Computed values

Crystal	Symmetry	Case	Method	Result
ZnSnO2	P4mm	at 4 GPa	PBE+D3(BJ)	cell volume per atom 14.8 Å3/atom
W2MoC2Si	Amm2	+4.5% shear strain between [001] and [010]	vdW-DF-cx	calculated energy gap 0.00 eV